DFT results

Task: estimate the r2SCAN result for WRuSi [F-43m, cubic].
Answer: enthalpy of formation -0.20 eV atom⁻¹